First-principles data

At the r²SCAN on r²SCAN+rVV10 geometries level, a B atom (in BH; bonded to H, and to 3 Ir of the surface) of reacted BH3 (split into BH (on Ir) and 2 × H (on Ir)) on bare Ir(111) slab (coverage = 0.98/nm2) (remark: other products may be lower) shows a Bader charge of B (ground state) of 1.02 e, a Bader charge of B (with the core hole, counting its charge) of -0.33 e and an adsorbate's gain of Bader electrons with the core hole (which overstates the charge transfer) of 1.65.
According to r²SCAN on r²SCAN+rVV10 geometries, a B atom (in B2H5; bonded to 4 H and B) of reacted B2H6 (split into B2H5 (on Ni and Si) and H (on Si)) on clean NiSi(010) surface (indexed in Pnma with b as the shortest axis) (coverage = 0.89/nm2) (remark: the thin slab distorts; the surface is metastable, as it has a lower form; other products may be lower) has a Bader charge of B (ground state) of 1.80 e, a Bader charge of B (with the core hole, counting its charge) of -0.18 e and an adsorbate's gain of Bader electrons with the core hole (which overstates the charge transfer) of 0.83.
At the r2SCAN level, a boron interstitial (Bᵢ) in hexagonal tantalum(III) nitride [P6̄m2] (most stable site, B takes a site of N and pushes that atom out, B next to 1 N, host N displaced off the lattice sites) shows a Bader charge of B of -0.49 e and a Bader volume of B of 8.4 Å³.
According to r2SCAN, cleavage fracture along a (111) sheet of B_i defects in cubic copper [Fm3̄m] (Γ_B = 4.52 nm⁻² (1 per 4 primitive 2D cells), cell charge q = 0, cut between atomic planes spaced by 2.06 Å, post-cleavage state with B on the geometry-optimized surface) has a Bader charge of B of -0.20 e, a shortest B-Cu distance of 1.917 Å and a height of B above the outermost host atom of -1.52 Å.
According to r²SCAN on r²SCAN+rVV10 geometries, a B atom (bonded to 3 H) of gaseous borane (BH3) (free molecule) has a Bader charge of B (ground state) of 1.85 e and a Bader charge of B (with the core hole, counting its charge) of 0.08 e.
At the r2SCAN level, a boron interstitial (Bᵢ) in cubic elemental rhodium [Fm3̄m] (lowest-energy site, B coordinated by 6 Rh) shows a Bader charge of B of 0.30 e and a Bader volume of B of 5.2 Å³.
At the r2SCAN level, a boron–boron defect pair (B_Si–B_Si) in 4H-carborundum [P6₃mc] (4H polytype, charge 0, on the Si site with 4 C at 1.89 to 1.90 Å, atom: B with 3 C at 1.63 to 1.64 Å, part of the defect) shows a Bader charge of B (ground state) of 1.78 e.
According to r2SCAN, B on Al's site next to interstitial N in wurtzite AlN [P63mc] (charge +3, atom: B with 3 N at 1.45 to 1.48 Å, part of the defect) has a Bader charge of B (ground state) of 2.19 e.
At the r2SCAN level, interstitial B atom at a coherent twin interface on the (112) plane of cubic molybdenum [Im3̄m] shows a Bader charge of B (on the lowest site in the fault) of -1.11 e, a distance from B to its nearest atom (on the lowest site in the fault) of 2.089 Å, a Bader charge of B (far from the fault) of -1.11 e, a distance from B to its nearest atom (far from the fault) of 1.991 Å and a relaxation volume (far from the fault) of 9.8 Å³.
At the r²SCAN (VASP) level, boron replacing silicon at the intrinsic stacking fault on the (111) plane in cubic elemental silicon [Fd3̄m] (q = 0, impurity together with the carrier it contributes, as at high dopant concentration) shows a Bader charge of B (on the site nearest the fault plane) of -1.1 e, a shortest B-Si distance (on the site nearest the fault plane) of 2.088 Å, a displacement of B off its site (on the site nearest the fault plane) of 0.00 Å, a Bader charge of B (far from the fault) of -1.2 e, a shortest B-Si distance (far from the fault) of 2.077 Å and a displacement of B off its site (far from the fault) of 0.00 Å.
At the r2SCAN level, an B atom inserted into amorphous W₂N (largest interstitial voids as initial sites, relaxed, arithmetic mean over sites) (remark: a learned potential made the glass) shows a Bader charge of B (at rest) of 0.09 e, a Bader volume of B (at rest) of 7.8 Å³, a magnetic moment of B (at rest) of 0.0 μB and a distance from B to its nearest atom (at rest) of 1.68 Å.
According to r2SCAN, B_Ta in a-Ta₃₆Si₁₄N₅₀ (sample mean, one value per site) (remark: a learned potential made the glass) has a Bader charge of B of 2.19 e, a Bader volume of B of 2.3 Å³, a magnetic moment of B of 0.0 μB and a distance from B to its nearest atom of 1.47 Å.
At the r²SCAN on r²SCAN+rVV10 geometries level, a B atom (in BH2; bonded to 2 H, and to 3 Ru of the surface) of the adsorbed product of the step BH3 → BH2* + H* on bare Ru(0001) slab (coverage = 0.99/nm2) (remark: the product may have lower forms) shows a Bader charge of B (ground state) of 0.76 e, a Bader charge of B (with the core hole, counting its charge) of -0.49 e and an adsorbate's gain of Bader electrons with the core hole (which overstates the charge transfer) of 1.33.
According to r²SCAN on r²SCAN+rVV10 geometries, a B atom (bonded to 3 H, and to 2 Ni and Al of the surface) of intact adsorbed BH3 on clean (110)-oriented NiAl surface (coverage = 1.08/nm2) has a Bader charge of B (ground state) of 1.00 e, a Bader charge of B (with the core hole, counting its charge) of -0.58 e and an adsorbate's gain of Bader electrons with the core hole (which overstates the charge transfer) of 0.89.
According to r²SCAN on r²SCAN+rVV10 geometries, a B atom (in B2H6; bonded to 3 H, and to O of the surface) of reacted B2H6 (rearranged) on hydroxylated monoclinic ZrO2(-111), with 4.5 bridging OH per nm² (coverage 0.75 per nm²) (remark: other products may be lower) has a Bader charge of B (ground state) of 1.96 e, a Bader charge of B (with the core hole, counting its charge) of 0.55 e and an adsorbate's gain of Bader electrons with the core hole (which overstates the charge transfer) of 0.50.
According to RPBE, B migration by the interstitial mechanism in Co [P63/mmc] (ferromagnetic, at the highest saddle for diffusion in three dimensions, B next to 3 Co) has a Bader charge of B of 0.03 e, a Bader volume of B of 6.6 Å³, a magnetic moment of B of 0.11 μB and a change in total magnetic moment from the perfect crystal of -2.1 μB.